First-principles data

In experiments on PbTe (Fm-3m), the band gap is 0.3 eV (approximate). We ran DFT (PBEsol) on rock-salt PbTe (Fm-3m, No. 225) and found that its calculated maximum bandgap in the neighbourhood of the Fermi energy is 0.593 eV and its calculated gap between the highest occupied and lowest unoccupied levels is 0.593 eV.
We ran PET-OMAD-S (machine-learned potential) on a neutral Bi-on-Ge antisite in GeBiSbS4 (R3m, No. 160) (28-atom supercell, referenced to the pure elements) (remark: doubtful: it includes the strain energy of another functional's geometry) and found that its E_form is -0.35 eV.
When the (11-20) surface plane of Na6SbBi (P-6m2, No. 187) (film thickness 10.7 Å) is calculated with DFT (PBEsol), the EA is 3.16 eV.
We ran MACE-MPA-0 (machine-learned potential) on Mn3Sn (P6_3/mmc, No. 194) and found that its atomic volume is 13.9 Å³ per atom.
When the (010) surface plane of IrPtSi2 (Pmc2_1, No. 26) (film thickness 18.1 Å) is calculated with rev-vdW-DF2, the density of states within about 0.2 eV of the Fermi energy is 0.175 states/eV per atom.
When the (11-20) surface of Co2Pd (P-3m1) (3.9 Å film) is calculated with DFT (PBE), the density of states within about 0.2 eV of the Fermi energy is 1.208 states/eV per atom, the degree of spin polarisation around EF is -69.86 % and the largest atomic spin magnetic moment is 1.974 μB.
When the (010) surface of HfZrO4 (P21/m) (5.4 Å film) is calculated with SevenNet-l3i5+D3(BJ) (machine-learned potential), the surface energy γ is 1.78 J/m^2.
Measurements on bulk LiInTe2 (tetragonal, I-42d) find a band gap of 1.5 eV (direct). We ran HSE06@PBE on the (110) surface plane of chalcopyrite LiInTe2 (film thickness 13.8 Å) and found that its calculated bandgap energy is 2.31 eV.
We ran PBE+D3(BJ) on the (001) surface of AuCu2Sn (Cmcm) (6.6 Å film) and found that its electron work function is 4.39 eV.
We ran MACE-MPA-0 (machine-learned potential) on a neutral Br interstitial in HfZrBr8 (P2) (30-atom cell, from the pure elements) (remark: doubtful: it includes the strain energy of another functional's geometry) and found that its E_form is 1.19 eV.
We ran DFT (PBE) on the (100) surface plane of Co3Ni2Si10 (C2/m, No. 12) (film thickness 11.0 Å) and found that its density of states within about 0.2 eV of the Fermi energy is 0.373 states/eV per atom.
We ran DFT (PBE) on TiTaCo2Si2 (Pmn2_1, No. 31) and found that its density of states within about 0.4 eV of the Fermi energy is 0.633 states/eV per atom.
We ran PBE+D3 on the (11-20) surface plane of MgGePAs (R3m, No. 160) (film thickness 6.0 Å) (remark: doubtful: it includes the strain energy of another functional's geometry) and found that its surface energy γ is 0.59 J/m^2.
When a thin film exposing the (110) face of KCl (thickness ~11 Å, Na replacing the outermost K atoms) is calculated with DFT (PBE), the ionization energy is 6.32 eV.
We ran DFT (PBE) on N substituting for O (next to 2 Sn) in Ba2SnTiO6 (P4mm) (1 in 24) and found that its lattice parameter a is 5.793 angstrom, its unit-cell parameter c is 4.221 angstrom, its doped-site bond distance d_avg, averaged over the 2 nearest neighbours is 2.121 angstrom and its ΔV_atom/V_atom is 0.511 %.
When the (010) surface of AuCuSb (Pmm2) (14.7 Å film) is calculated with DFT-LDA, the electron work function is 4.80 eV.